Crystal, Symmetry, System, Functional, Volume [Å³/atom]
Sr₂Au₂ZnSi₅, No. 38, +0.5% uniaxial strain along [100], PBEsol, 19